## SiHCl$_{2}$OH···H$_{2}$O precursor complex on the gas-phase protolysis pathway to SiHCl(OH)$_{2}$ + HCl, 2S+1 = 1
ωB97M-V//ωB97X-D3(BJ) results
remark: not checked against measurements
H$_{rel}$ (298 K, separated reactants as zero): -29.1 kJ mol⁻¹

## wurtzite AlN (space group P63mc), Ag on Al's site, net spin 3 μB at charge +1 and 2 μB at charge 0
HSE results
remark: such barriers missed their lab check, and real ones can be far lower
classical barrier for hole capture at charge state 0 (configuration-coordinate diagram): 0.16 eV
non-radiative hole-capture barrier by Marcus theory, starting from charge state 0: 0.14 eV

## tetragonal IrO$_{2}$ (space group #136), interstitial zinc diffusion
RPBE on r2SCAN geometries results
remark: not checked against measurements; a structure wasn't relaxed in its final electronic state
migration energy along [001]: 0.15 eV
3D migration barrier: 2.04 eV
formation energy of the highest transition state for Zn migration, referenced to bulk Zn: 2.38 eV

## corundum (Al$_{2}$O$_{3}$), complex formed by a substitutional yttrium impurity at the aluminum site and a vacancy on the aluminum sublattice (Y$_\text{Al}$–V$_\text{Al}$), minimum-energy configuration at every charge state
HSE results
remark: not checked against measurements
ΔV$_{rel}$ (q = -1, E$_{F}$ = E$_{V}$): 16.2 Å^3
defect relaxation volume in charge state -1 at E$_{F}$ = E$_{CBM}$: 8.0 Å^3
∂E^f/∂ε$_{biax}$, (001) plane, tensile ε > 0, q = -1, E$_{F}$ = VBM: -360 meV/%
dE_f/dε for uniaxial stress ∥ [100] (ε > 0 in tension, q = -1, E$_{F}$ = E$_{VBM}$, min. over orientations): -211 meV/%
strain coefficient of the formation energy (tension positive) for uniaxial loading along [100] with free lateral relaxation, most positive over orientations, charge -1, Fermi level at E$_{V}$: -40 meV/%

## decomposition of adsorbed acetylacetonate into CH$_{3}$C(O)CHC(CH$_{2}$)O* and H* on Al-terminated NiAl(100), acac: acetylacetonate
RPBE//rev-vdW-DF2 results
remark: not checked against measurements
reaction energy for separately adsorbed reactants and products: -0.76 eV

## rock-salt MgO, complex formed by a substitutional nitrogen impurity at the oxygen site and a vacancy on the magnesium sublattice (N$_\text{O}$–V$_\text{Mg}$), charge -1, spin 1, about C2v symmetry, nucleus: O with 6 Mg at 2.09 to 2.11 Å, 3.01 Å from the atom with the most spin, mean of 2 alike
DD-PBE0 on HSE06 geometries results
remark: the sign means little, as η is near 1
¹⁷O NQCC: -0.30 MHz

## cubic NiSi$_{2}$ (space group #225), substitutional bismuth impurity at the nickel site (Bi$_\text{Ni}$), Δμ$_{i}$ ≤ 0 and vacancy E$_{f}$ ≥ 0 as the only bounds on the rich limits, no limits from other compounds
r²SCAN results
remark: not checked against measurements
defect formation energy of dissolved Bi, Ni-rich chemical potentials, bulk Bi reference: 7.12 eV
defect formation energy of dissolved Bi, Si-rich chemical potentials, bulk Bi reference: 6.78 eV

## a-SiO$_{2}$ between two TiN(001) contacts (1.7 extra O/nm²), O atom (bonded to 2 Si at 1.61 to 1.66 Å with an angle of 138°; 2.4 Å from the defect's centre; 3.7 Å into the amorphous SiO2 from the electrode's outer plane) at an O vacancy (1.9 Å into the amorphous SiO2 from the electrode's outer plane) in a stack
PBEsol ΔSCF on r2SCAN geometries results
remark: atoms' shifts narrowly missed their lab check; one small model of the interface; the shift's zero is unsure by a few tenths of an eV
O 1s BE shift (reference: mean peak position in defect-free amorphous SiO$_{2}$, 3–5.5 Å from the metal): -0.94 eV
initial-state O 1s binding-energy shift with respect to the mean peak position 3–5.5 Å from the metal in amorphous SiO$_{2}$ without the defect: -0.69 eV
O 1s ΔBE, final-state part (ref. mean line 3–5.5 Å from the metal in defect-free a-SiO$_{2}$): -0.25 eV

## monoclinic HfO2 (space group P21/c), S on O's site next to W on Hf's site, charge -1, spin 3/2, on the O site with 3 Hf at a mean 2.08 Å, about C1 symmetry, nucleus: Hf with 7 O at 1.99 to 2.28 Å, 3.84 Å from the atom with the most spin
DD-PBE0 on HSE06 geometries results
remark: hardly checked against measurements for such a metal; the isotropic part lacks core polarization
isotropic hyperfine coupling constant of ¹⁷⁷Hf: 5.31 MHz
dipolar ¹⁷⁷Hf hyperfine coupling constant T (A∥ = a$_{iso}$ + 2T): -0.37 MHz

## amorphous oxide of Ga and Zn in the atomic ratio 2:1, O atom (neighbours Ga at 1.83 Å (which has 4 O), Ga at 1.87 Å (5 O), Zn at 1.98 Å (4 O)), sample 3, generated by quenching, no defect introduced, smeared by 1 eV, energy axis anchored to the peak position measured for ZnO
r2SCAN with half a core hole results
remark: not checked against measurements; a learned potential made the glass
oxygen K-edge photoabsorption cross section at peak 1 of 3: 0.99 Mb
X-ray absorption cross-section σ at the 2nd of 3 O K-edge peaks: 1.16 Mb
peak absorption cross section σ$_{peak}$ at the oxygen K edge (3rd peak out of 3): 0.43 Mb

## cubic GaP (space group #216), substitutional Mg on the Ga site at the Ga-core 30° Shockley partial, Burgers vector 1/6⟨112⟩, line along ⟨110⟩, glide plane (111), core structure: glide set, with its core atoms paired along the line, one defect per 15.4 Å of line
dielectric-dependent r2SCAN hybrid on r2SCAN geometries results
remark: the same calculation in r2SCAN missed its lab check in Si; includes the potential of a charged line, which depends on the cell
binding energy to the dislocation in charge state -1 (positive = attractive): 0.24 eV

## polar orthorhombic Hf$_{0.5}$Zr$_{0.5}$O$_{2}$ (S.G. 29, Pca21), 1.56% O site vacancies, uncompensated, epitaxially strained to the (111) plane of the polar phase at 0% biaxial strain, in its own lowest-energy orientation, single Hf$_{16}$Zr$_{16}$O$_{63}$ SQS
HSE06 on r2SCAN+rVV10 geometries results
remark: not checked against measurements
relative energy with respect to the ferroelectric Pca2_1 film: 0.0 meV per formula unit

## gaseous Co(CO)2(NO)(py), name: dicarbonyl(nitrosyl)(pyridine)cobalt
ωB97M-V//ωB97X-D3(BJ) results
remark: not checked against measurements; spin-contaminated
vertical ionization potential: 6.94 eV
adiabatic ionisation energy: 6.38 eV
vertical first electron affinity: 0.12 eV
adiabatic electron affinity EA_ad (anion fragments into a weakly bound complex): 0.85 eV
vertical detachment energy (VDE) of the anion as a loosely bound fragment complex: 2.29 eV

## tetragonal PbZr$_{0.5}$Ti$_{0.5}$O$_{3}$(001) thin film (space group P4mm) with silver (001) top and bottom electrodes shorted together, 16 cation planes thick, ending in (Zr,Ti)O2 below and PbO above, ordered alloy, fcc Ag strained to fit the film, single domain, at the bottom electrode
PBEsol with a finer k-mesh on r2SCAN+rVV10 geometries results
remark: the same calculation in r2SCAN+rVV10 missed its lab check; sensitive to the k-mesh; an interface reacted; a band edge may be pinned at the Fermi level; includes any change in the interface's bonding
n-type SBH difference between polarization states (away from minus toward the electrode): 1.53 eV

## amorphous oxide with a metal composition of In:Ga:Zn = 1:3:6, Zn atom (with a share of the trapped electrons; neighbours O at 1.90, 2.05 and 2.19 Å; nearest metal Zn at 2.41 Å; 4.21 Å from the defect) at interstitial H (charge -1; as a hydroxyl; nearest metals Zn at 2.6 Å, Zn at 2.6 Å, Zn at 2.6 Å, Ga at 2.6 Å and Zn at 2.8 Å)
r²SCAN results
remark: such values missed their lab check; a learned potential made the glass; it may ionize in a larger cell; metals trap two of the electrons, and in HSE06 such forms are almost never as stable as charge +1; includes a lasting rearrangement of the glass
⁶⁷Zn NMR quadrupolar coupling parameter C_Q: -25.0 MHz
quadrupolar asymmetry: 0.72

## HCOO adlayer on the Rh(100) surface, surface cell area 1.16 nm²
r2SCAN+rVV10//rev-vdW-DF2 results
mean formation energy per adsorbate at 8.6 per nm², referenced to H$_{2}$O(g), CH$_{4}$(g) and H$_{2}$(g): 1.63 eV
mean formation energy per adsorbate at 10.3 per nm², referenced to H$_{2}$O(g), CH$_{4}$(g) and H$_{2}$(g): 2.06 eV